DFT results

Formula	Symmetry	Case	Functional	Remark	Result
Na2PtO2	Immm	+2.4% isotropic strain within the (001) plane	PBE	doubtful	hole conductivity effective mass (directional harmonic mean) 2.359 m_e
WMoN2	P3m1	-	r2SCAN	-	formation enthalpy -0.40 eV atom⁻¹